formula & space group & system & functional & remark & result \\
\hline
AlGe2TaO6 & Fm-3m & at 5 GPa & r2SCAN+rVV10 & - & direction-averaged hole mass m_h (harmonic mean) 0.422 mₑ \\
Ga3InP4 & R3m & - & DFT-PBEsol & - & direction-averaged hole mass m_h (harmonic mean) 0.224 mₑ \\
InSc2Y3N6 & Cm & biaxially strained by -2.25% in the (010) plane, cell otherwise fixed & DFT-PBEsol & - & direction-averaged hole mass m_h (harmonic mean) 0.558 mₑ; strain energy per atom 19.53 meV/atom; half-trace of the in-plane stress tensor (compression negative) -11.04 GPa \\
Hf2ZrTiO8 & Cmm2 & -1% uniaxial strain along [100] & DFT-PBE & - & direction-averaged hole mass m_h (harmonic mean) 2.090 mₑ; strain energy per atom 1.512 meV/atom; uniaxial stress σ (positive in tension) -3.670 GPa \\
GeZnO2 & Pmc21 & - & DFT-PBEsol & - & direction-averaged hole mass m_h (harmonic mean) 1.027 mₑ \\
ZnMg4O5 & R-3m & - & DFT-PBEsol & - & direction-averaged hole mass m_h (harmonic mean) 1.241 mₑ \\
ZrPbO2Se & P4mm & +1% isotropic strain within the (100) plane & GLLB-SC & doubtful & direction-averaged hole mass m_h (harmonic mean) 0.785 mₑ \\
InB5N6 & P-62m & under 6 GPa pressure & GFN1-xTB (tight binding) & doubtful & direction-averaged hole mass m_h (harmonic mean) 1.162 mₑ \\